r²SCAN run on KVB2O6 (Cc) finished: density = 2.77 g cm⁻³, cohesive energy E_c = 6.03 eV atom⁻¹
r2SCAN+rVV10 run on TlGdS2 (#166) finished: density = 6.72 g cm⁻³, decomposition energy ΔE_d (compound minus competing phases) = -42 meV/atom, cohesive energy E_c = 4.89 eV atom⁻¹
r2SCAN+U run on Li9V15O32 (#2) finished: density = 3.94 g cm⁻³, decomposition energy ΔE_d (compound minus competing phases) = 30 meV/atom
GGA-PBE run on cotunnite-type zirconia (#62) finished: density = 6.62 g cm⁻³, decomposition energy ΔE_d (compound minus competing phases) = 115 meV/atom, cohesive energy E_c = 7.45 eV atom⁻¹ [experiment: ZrO2 (baddeleyite, P21/c): density 5.7 g/cm³ (specific gravity); ZrO2 (phase not stated): cohesive energy 7.6 eV per atom]